Q: What does DFT (r2SCAN) give for SnYCu (P63mc)?
A: The density of states N(E) averaged over approximately E_F ± 0.2 eV is 0.135 states/eV per atom.

Q: What does DFT (LDA) give for GaIn2As2Sb (P3m1) (-0.8% uniaxial strain along [0001])?
A: The density of states N(E) averaged over approximately E_F ± 0.2 eV is 0.066 states/eV per atom.

Q: What does rSCAN give for TiTaWGa (F-43m) (remark: doubtful: the average over energy may be far from the value at the Fermi level itself, and can even change the other way)?
A: The density of states N(E) averaged over approximately E_F ± 0.2 eV is 0.363 states/eV per atom.

Q: What does MS0 give for ZrYN2 (R-3m)?
A: The density of states N(E) averaged over approximately E_F ± 0.2 eV is 0.231 states/eV per atom and the avg. Fermi velocity v_F is 8.434 10⁵ m/s.

Q: What does DFT (r2SCAN) give for In3Pd2 (P-3m1) (+2% uniaxial strain along [11-20])?
A: The density of states N(E) averaged over approximately E_F ± 0.2 eV is 0.284 states/eV per atom, the strain energy per atom is 2.353 meV per atom and the axial stress under uniaxial loading (tensile positive) is 1.824 GPa.

Task: estimate the DFT (r2SCAN) result for PdCaN (P4/mmm).
Answer: density of states N(E) averaged over approximately E_F ± 0.2 eV 0.511 states/eV per atom, avg. Fermi velocity v_F 4.993 10⁵ m/s, unscreened plasma energy averaged over polarisation directions 4.802 eV, Drude plasma frequency for light polarized in the basal plane 1.860 eV, unscreened plasma frequency along c 7.891 eV and bulk resistivity × MFP, directional mean 11.55 10⁻¹⁶ Ω m²

Task: estimate the DFT (LDA) result for Ba2CuZnGe2 (P-6m2).
Answer: density of states N(E) averaged over approximately E_F ± 0.2 eV 0.516 states/eV per atom

Task: estimate the hybrid DFT (HSE06) result for Pb2AlLaMg (P3m1).
Answer: density of states N(E) averaged over approximately E_F ± 0.2 eV 0.125 states/eV per atom

Task: estimate the DFT (r2SCAN) result for Au5IrCr2 (I4/mmm).
Answer: density of states N(E) averaged over approximately E_F ± 0.2 eV 0.533 states/eV per atom, spin polarization near E_F 67.89 % and maximum atom-resolved spin moment 3.829 Bohr magnetons

Q: What does DFT (r2SCAN) give for Fe7Ga (I4/mmm) (+1.5% biaxial strain in the (110) plane)?
A: The density of states N(E) averaged over approximately E_F ± 0.2 eV is 0.514 states/eV per atom, the spin polarization near E_F is -37.86 %, the maximum atom-resolved spin moment is 2.734 Bohr magnetons, the strain energy per atom is 1.640 meV per atom and the average in-plane stress (tensile positive) is 1.831 GPa.

Task: estimate the DFT (r2SCAN) result for SnCoCe3 (Pm-3m).
Answer: density of states N(E) averaged over approximately E_F ± 0.2 eV 2.213 states/eV per atom, spin polarization near E_F 70.16 % and maximum atom-resolved spin moment 0.812 Bohr magnetons

Q: What does DFT (PBEsol) give for Al3CuIr2Y3 (P-62m) (on the lattice of Y3Ni2CuAl3)?
A: The density of states N(E) averaged over approximately E_F ± 0.2 eV is 0.511 states/eV per atom.